Computed values

According to rev-vdW-DF2, Ni(CO)2 on the mixed aluminum/nickel-terminated NiAl (110) surface has a d_min(Ni_ads-Ni_surf) of 2.33 Å, a shortest Ni-Al distance (adsorbate Ni, surface Al) of 2.55 Å, a shortest C-Ni distance (adsorbate C, surface Ni) of 1.96 Å, a maximum Ni-C bond length within the adsorbate of 1.85 Å and a maximum C-O bond length within the adsorbate of 1.17 Å.